| formula | symmetry | system | theory | remark | energy of formation [eV] |
|---|---|---|---|---|---|
| TaNb2MoS8 | Cm | neutral Ta-on-Nb antisite (site 1 of 2), 24-atom cell, from the pure elements | r2SCAN+rVV10+SOC | doubtful: it includes the strain energy of another functional's geometry | 0.02 |
| B4PAs2Sb | Pmm2, no. 25 | point defect As_Sb^{0}, 32 atoms per supercell, pure elements as reference | DFT-PBEsol | - | -1.10 |
| TiNbCSn | P-3m1, no. 164 | point defect Ti_Nb^{0}, 32 atoms per supercell, pure elements as reference | PET-OMat-S (machine-learned potential) | - | -0.63 |
| Au3SnSb2 | I4/mmm | neutral Au vacancy (next to 5 Sb and 1 Sn), 30-atom cell, from the pure elements | DFT-HSE06 | doubtful: it includes the strain energy of another functional's geometry | 0.06 |
| Sc7P3 | P6_3mc, no. 186 | point defect Sc_i^{0}, 40-site supercell, μ_Sc at the Sc-rich limit | DFT-HSE06 | doubtful: it includes the strain energy of another functional's geometry | 4.04 |
| La5ZnPb3 | P63/mcm | neutral La-on-Zn antisite, 36-atom cell, from the pure elements | DFT-r2SCAN | - | 1.06 |
| Au3Zn13 | Amm2, no. 38 | point defect N_i^{0}, 32-site supercell, μ_Zn at the Zn-rich limit | DFT-r2SCAN | doubtful | 0.86 |
| Ag2HgBr4 | I-42m, no. 121 | point defect Br_Hg^{0}, 35 atoms per supercell, pure elements as reference | DFT-r2SCAN | - | 2.00 |
| Ta4IrC2 | Cmcm | neutral Ta vacancy (4-fold site), 42-atom cell, from the pure elements | DFT-r2SCAN | - | 4.64 |
| Li14P2N6O3 | P-3, no. 147 | point defect O_i^{0}, 25 atoms per supercell, pure elements as reference | DFT-r2SCAN | - | -0.88 |
| ZrTa4C5 | I4/mmm, no. 139 | point defect Va_Zr^{0}, 50 atoms per supercell, pure elements as reference | DFT-PBEsol | - | 6.10 |
| FeAl2B2 | P4/mbm, no. 127 | point defect B_i^{0}, 40 atoms per supercell, pure elements as reference | DFT-r2SCAN | doubtful: it includes the strain energy of another functional's geometry | 1.74 |
| Cs4Fe2O5 | C2/c | neutral Cs vacancy (6-fold site), 44-atom cell, from the pure elements | DFT-r2SCAN | not the ground state | 2.23 |
| Co4PtNiAl2 | C2/m | neutral Co vacancy (next to 4 Al, 4 Co, 3 Ni and 1 Pt), 32-atom cell, from the pure elements | DFT-PBEsol | - | 1.37 |
| LiZr3 | I4/mmm, no. 139 | point defect Va_Li^{0}, 32-site supercell, μ_Zr at the Zr-rich limit | DFT-r2SCAN | - | 2.51 |
| BiIn3Sb2Te9 | P1 | neutral Te vacancy (site 3 of 9), 30-atom cell, from the pure elements | r2SCAN+D3(BJ) | - | 1.71 |